Simulation summary

Within r2SCAN on HSE06 geometries, substitutional N on the O site (NO) in m-hafnium dioxide (charge 0, spin 1/2, on the O site with 3 Hf at a mean 2.08 Å, about C1 symmetry, nucleus: Hf with 6 O at 2.03 to 2.25 Å and 1 N at 2.18 Å, 2.18 Å from the atom with the most spin) (remark: this charge is never the stable one; the isotropic part lacks core polarization) is found to have an isotropic component of the ¹⁷⁷Hf hyperfine tensor of -20.5 MHz and a ¹⁷⁷Hf dipolar HFC A_dip (A∥ = A_iso + 2A_dip) of -0.71 MHz.